Simulation summary

Cd4As2S (space group P3m1), (11-20) surface, 8.9 Å film
functional: r2SCAN meta-GGA
remark: doubtful: it includes the strain energy of another functional's geometry
surface energy γ: 0.25 J m-2

ε-FeSi-type nickel monosilicide(001), 9.0 Å film
functional: GGA-PBEsol
remark: doubtful: it includes the strain energy of another functional's geometry
surface energy γ: 1.19 J m-2

half-Heusler MnPtSb(110), 4.4 Å film
functional: PET-OMat-S (machine-learned potential)
surface energy γ: 0.97 J m-2

delta1-molybdenum mononitride(11-20), 8.6 Å film
functional: SevenNet-0 (machine-learned potential)
surface energy γ: 1.20 J m-2

AlGaO3 (space group R-3), (0001) surface, 17.7 Å film
functional: SevenNet-0 (machine-learned potential)
surface energy γ: 0.90 J m-2

ZnAl3C3 (space group R3m), (11-20) surface, 6.8 Å film
functional: r2SCAN meta-GGA
remark: doubtful: it includes the strain energy of another functional's geometry
surface energy γ: 1.94 J m-2

Ta2Nb3CN4(110) (space group I4/mmm, #139), 8.8 Å film
functional: PET-OMat-S (machine-learned potential)
surface energy γ: 1.06 J m-2

Li3Zn2SbO6(010) (space group C2/m, #12), 9.2 Å film
functional: SevenNet-l3i5 (machine-learned potential)
surface energy γ: 0.89 J m-2

WSn2(0001) (space group P6_222, #180), 7.5 Å film
functional: r2SCAN meta-GGA
surface energy γ: 1.08 J m-2

molybdenum tetraboride(110) (space group Immm, #71), 10.1 Å film
functional: DFT-LDA
remark: doubtful: it includes the strain energy of another functional's geometry
surface energy γ: 2.36 J m-2

rutile-type silicon dioxide(001), 6.7 Å film
functional: GGA-PBE
surface energy γ: 2.70 J m-2
lab value: SiO2 (phase not stated): mean surface energy 0.287 J/m² (surface free energy in vacuo)

Zr2SiGe(100) (space group Pmn2_1, #31), 9.6 Å film
functional: GGA-PBEsol
surface energy γ: 1.87 J m-2

CdZn2Se3(10-10) (space group P6_3mc, #186), 10.6 Å film
functional: GGA-PBE
remark: doubtful: it includes the strain energy of another functional's geometry
surface energy γ: 0.28 J m-2

fluorite-type nickel disilicide(110), 9.5 Å film
functional: vdW-DF2
remark: doubtful: it includes the strain energy of another functional's geometry
surface energy γ: 0.60 J m-2

rock-salt ScN (space group Fm-3m), (001) surface, 9.0 Å film
functional: GGA-PBEsol
remark: doubtful: it includes the strain energy of another functional's geometry
surface energy γ: 1.38 J m-2

AgAl (space group P-6m2), (11-20) surface, 5.9 Å film
functional: GGA-PBE
surface energy γ: 0.82 J m-2